Crystal	Space group	Case	experiment	Method	Remark	Result
IrCo6Ni5	Immm	(001) surface plane, 5.2 Å thick film	-	PET-OMat-S (machine-learned potential)	-	surface energy per unit area 2.50 J/m^2
Zr4PtCu	-	(100) surface slab, thickness ≈ 10 Å	-	HSE	-	WF 3.27 eV
ordered Cs0.5K1.5CuP	Pm	neutral potassium monovacancy (next to 2 Cs, 4 Cu, 5 K and 4 P), cell size N_atoms = 32	-	r2SCAN+D4	-	cell spin magnetic moment 1 Bohr magnetons; largest atomic spin magnetic moment 0.059 Bohr magnetons
W4Mo2C3	Cm	-	-	r²SCAN	-	near-Fermi-level density of states (DOS, window half-width ≈ 0.2 eV) 0.573 states/eV per atom
Sc2Sb	-	(101) film, about 7 Å thick, with Lu for the outermost Sc	-	r²SCAN	-	WF 3.32 eV
Hf3Zr3CoAlIn	P-6	-	-	WC	-	calculated electronic band gap 0.00 eV
K2SCl6	Fm-3m	-	-	GGA-PBEsol	-	E_f -1.07 eV per atom
CsAlTe2	C2	antimony-for-tellurium substitution (4-fold site), 1-in-16 replacement	-	HSE	doubtful	calculated widest DOS gap near the Fermi level E_F 1.341 eV
FeCo2Pt	P4mm	(110) surface, 3.7 Å film	-	PET-OMat-S (machine-learned potential)	-	surface energy per unit area 2.22 J/m^2
SrCu2SiS4	I-42m	(100) surface plane, 15.3 Å thick film	-	r2SCAN+SOC	doubtful: it includes the strain energy of another functional's geometry	surface energy per unit area 0.45 J/m^2
Ba8Bi5Se	I-4	neutral barium monovacancy (9-fold site), relative to the pure elements, supercell of 28 atoms	-	HSE	doubtful: it includes the strain energy of another functional's geometry	energy of formation 3.62 eV
Lu2AuCu	Pmc21	-	-	r²SCAN	-	V/N 21.2 Å3/atom
CaAuGa	Imm2	-	-	PET-OMat-S (machine-learned potential)	-	E_f -0.73 eV per atom
MoCo3Ni4	I4/mmm	-	-	SevenNet-l3i5 (machine-learned potential)	-	bulk modulus B 247 GPa
Cs2NaScH6	Fm-3m	neutral sodium-on-scandium antisite, cell size N_atoms = 40	-	HSE	-	average displacement of first-nearest-neighbor atoms away from the defect site 0.189 Å; largest displacement magnitude among host-lattice atoms 0.189 Å
ordered GaAs0.25Sb0.75	I-42m	tin-for-arsenic substitution, 1-in-4 replacement	-	r²SCAN	-	calculated occupied-unoccupied gap 0.000 eV
Au3Sn2Bi	P21/m	(100) surface plane, 14.4 Å thick film	-	DFT-LDA	-	WF 4.40 eV
FrAuSe	Cmcm	(100) surface plane, 3.6 Å thick film	-	GGA-PBEsol	-	surface energy per unit area 0.17 J/m^2
InAl5As2Sb4	P3m1	silicon-for-aluminum substitution (site 3 of 5), 1-in-20 replacement	-	GGA-PBEsol	doubtful: the moment doesn't fit the electron count, so bands are partly filled on this k-mesh	cell spin magnetic moment 0.557 Bohr magnetons; largest atomic spin magnetic moment 0.097 Bohr magnetons
BaMgS2	Pmmn	-	-	PET-OMat-S (machine-learned potential)	-	wavenumber of the lowest-lying optical phonon at the Brillouin zone centre (negative if imaginary) 55.30 1/cm
BaNiAuP	P4/nmm	(100) surface plane, 7.7 Å thick film	-	MVS	-	near-Fermi-level density of states (DOS, window half-width ≈ 0.2 eV) 0.708 states/eV per atom
Mo7CrN8	P3m1	W substituting for Mo (site 3 of 3), 1 in 14	-	r²SCAN	-	substitutional energy 0.37 eV
Al5As3Sb2	Cm	-	-	Hartree-Fock	-	calculated widest DOS gap near the Fermi level E_F 6.620 eV; calculated occupied-unoccupied gap 6.620 eV
Ti4Nb3	P21/m	-	-	r²SCAN	-	a-axis length 7.316 Å; unit-cell parameter b 4.501 Å; cell length c 8.106 Å
ZrRu2Si2	I4/mmm	-	-	MACE-MPA-0 (machine-learned potential)	-	G_VRH 76.30 GPa; Hill Young's modulus E_H 202.6 GPa; c11 286.4 GPa; c12 141.2 GPa; c13 145.2 GPa; c33 333.4 GPa
LaNiCu2	P-1	(001) surface plane, 12.0 Å thick film	-	HSEsol	-	WF 3.79 eV
VNi3	-	(10-10) surface slab, approx. thickness 8 Å, Cu instead of the outermost Ni	-	HSEsol	-	WF 4.86 eV
KCdBiCl6	P312	-	-	GGA-PBEsol	-	wavenumber of the lowest-lying optical phonon at the Brillouin zone centre (negative if imaginary) 33.98 1/cm
Ti3Zn2O	-	(001) surface slab, ~8 Å thick, indexed on the ordered crystal's axes, outermost Ti replaced by Cr	-	r²SCAN	-	net magnetization 0.39 μB per atom
L21 PrAu2In	-	(110) surface plane, 5.0 Å thick film	-	r²SCAN	-	surface energy per unit area 0.19 J/m^2
ScBr3	R-3	2D sheet, number of layers: 4	bulk ScBr3 (R-3): optical gap 3.5 eV (p to d band edge, approximate, optical absorption)	r2SCAN+D3(BJ)	-	calculated electronic band gap 3.38 eV
W3Mo13	Amm2	neutral Mo vacancy (site 3 of 7), 32-atom cell, Mo-rich	-	HSE	doubtful: it includes the strain energy of another functional's geometry	energy of formation 3.88 eV